1. clean (110) surface of tungsten, surface W atom (bonded to H and 10 W, and to Si of the adsorbate; level with the adsorbate-free surface's top heavy atom) beside reacted SiHMe3 (split into C3H9Si (on W) and H (on W)), coverage 0.88 per nm²: r²SCAN on r²SCAN+rVV10 geometries (remark: other products may be lower) Q_Bader of W (ground state) 0.19 e, W Bader charge (core-hole state, incl. hole charge) -0.44 e